Calculations on Ta2O5 [Pmmn] with PBE (remark: doubtful) yield a shortest distance from Ta to its first shell of neighbours of 1.884 Å.

With PBE, we obtain for YTaO₄ [C2/m, no. 12] a shortest distance from Ta to its first shell of neighbours of 1.845 Å and a longest distance from Ta to its first shell of neighbours of 2.273 Å.

With r²SCAN, we obtain for YLuTa₂O₈ [C2, no. 5] a shortest distance from Ta to its first shell of neighbours of 1.866 Å and a longest distance from Ta to its first shell of neighbours of 1.949 Å.

With PBEsol, we obtain for Al₂TaNbO₈ [Cm, no. 8] a shortest distance from Ta to its first shell of neighbours of 1.815 Å and a longest distance from Ta to its first shell of neighbours of 2.258 Å.